Calculated properties

compound & symmetry & system & experimental value & functional & remark & result \\
\hline
ZrPtBa$_2$O$_6$ & #225 & barium antisite on the platinum site, in the growth that favours it most & - & r2SCAN with HSE06 band edges & further charges may be stable & formation energy with Fermi level in mid gap 4.47 eV \\
CoAsS & P213 & - & CoAsS (cobaltite, Pca21): band gap 0.6 eV (298 K) & GW (G0W0 from r2SCAN) & - & calculated band gap 1.37 eV \\
CdGeN2 & I-42d & - & - & GW (G0W0 from r2SCAN) & - & calculated least direct gap 2.17 eV; calculated band gap with spin-orbit coupling 2.17 eV; calculated least direct gap with spin-orbit coupling 2.17 eV \\
ZrAu$_2$Ge & #123 & - & - & r2SCAN meta-GGA & - & field gradient Vzz (Au) -9.94 ×10²¹ V/m²; field gradient's asymmetry (Au) 0.16; quadrupole coupling size (Au) 131 MHz; highest NQR line (Au) 66.0 MHz \\
Na2CrIr2S6 & C2/m & 193Ir Mössbauer spectrum & - & r2SCAN meta-GGA & - & quadrupole splitting (Ir) 1.49 mm/s; field gradient Vzz (Ir) 8.88 ×10²¹ V/m²; field gradient's asymmetry (Ir) 0.74 \\
PdAgAu2Sn6 & P21/c & - & - & r2SCAN meta-GGA & - & field gradient Vzz (Au) 11.6 ×10²¹ V/m²; field gradient's asymmetry (Au) 0.16; quadrupole coupling size (Au) 153 MHz; highest NQR line (Au) 76.8 MHz \\
IrNi$_2$Cr & #119 & 193Ir Mössbauer effect & - & r2SCAN meta-GGA & - & quadrupole splitting (Ir) 0.11 mm/s; field gradient Vzz (Ir) 0.73 ×10²¹ V/m²; field gradient's asymmetry (Ir) 0.29 \\
Ag$_{2}$BeGeSe$_{4}$ & I$\bar{4}$ & - & - & r2SCAN meta-GGA & - & rms displacement at 298 K (Se, c) 0.125 Å; rms displacement at 298 K (Se, perpendicular to c) 0.110 Å \\
Mn2FeO4 & C2/c & - & - & r2SCAN+U & - & mean Bader charge (Mn) 1.67 e; mean Bader charge (Fe) 1.88 e; mean Bader charge (O) -1.31 e \\
Gd0.875Y0.125TaO4 & C2/c & random alloy & - & r2SCAN meta-GGA & - & net spin moment 0.00 μB/atom \\
AmO$_2$ & #225 & - & - & HSE06 hybrid DFT & - & calculated band gap 0.66 eV \\
Pd$_6$Ni$_2$Ti & #12 & - & - & r2SCAN with spin–orbit coupling & - & orbital moments (spins along [0.08 0 1], Ti) -0.004 μB; orbital moments (spins along [0.08 0 1], Ni) 0.070 μB \\
Ir$_2$Ni$_2$Cr & #71 & - & - & r2SCAN with spin–orbit coupling & - & orbital moments (spins along c, Ni) 0.022 μB; orbital moments (spins along [0.90 1 0], Cr) 0.057 μB; orbital moments (spins along [0.90 1 0], Ni) 0.033 μB; orbital moments (spins along [0.90 1 0], Ir) 0.029 μB \\
NiPt3Ga & Cmcm & - & - & r2SCAN with spin–orbit coupling & - & magnetic anisotropy constant 0.56 MJ/m³; magnetic anisotropy energy 0.25 meV per magnetic atom; magnetic anisotropy field 6.9 T; magnetic hardness parameter 4.09; bound on the energy product 8 kJ/m³ \\
MoSi$_2$N$_4$/BiTeCl vdW heterojunction & - & - & - & r2SCAN+rVV10 & unreliable, as it has next to no gap & interface dipole -0.043 eV \\
PaSe$_4$Br$_6$ & #2 & - & - & r2SCAN+rVV10 & - & electron density of states mass 10 m_e; effective density of conduction states at 300 K 8.5e+20 per cm³; distance to the next conduction band of its spin 0.00 eV; hole mass 17 m_e; hole density of states mass 9.5 m_e; effective density of valence states at 300 K 7.3e+20 per cm³ \\
Ti$_2$FrCl$_7$ & #11 & - & - & r2SCAN+U+rVV10 & - & Neel temperature 2.2 K \\
Sc$_2$Ba$_3$O$_5$F$_2$ & #139 & conduction electrons & - & HSE06 with spin–orbit coupling & - & highest power factor over relaxation time (with a coefficient of at least 100 microvolt per K, 300 K) 5.2 ×10¹⁰ W/(m K² s) \\
tetragonal TaP (001) deposited on Pu2C3-type Y$_2$C$_3$ (110) & - & - & - & r2SCAN+rVV10 & the work of separation and contact potential missed their lab checks & work of separation 1.76 J/m²; contact potential 1.66 eV \\
Ir$_3$NbY$_2$ & #194 & 193Ir Mössbauer effect & - & r2SCAN meta-GGA & - & quadrupole splitting (Ir) 2.80 mm/s; field gradient Vzz (Ir) 17.1 ×10²¹ V/m²; field gradient's asymmetry (Ir) 0.62 \\
VCr$_2$MnO$_6$ & #1 & - & - & r2SCAN meta-GGA & - & Curie temperature 231 K; mean field temperature 342 K; Curie Weiss temperature -249 K; magnon bandwidth 134 meV \\
MoTaTi$_4$ & #12 & - & - & r2SCAN meta-GGA & - & universal anisotropy index 0.07 \\
MgBi$_2$Se$_4$ & #166 & holes in the valence band & - & HSE06 with spin–orbit coupling & - & Seebeck coefficient at 600 K (doping 1e+21 per cm³) 74 μV/K \\
GaAuZr$_2$ & #123 & 197Au Mössbauer effect & - & r2SCAN meta-GGA & - & quadrupole splitting (Au) -1.45 mm/s; field gradient Vzz (Au) -13.7 ×10²¹ V/m²; field gradient's asymmetry (Au) 0.00 \\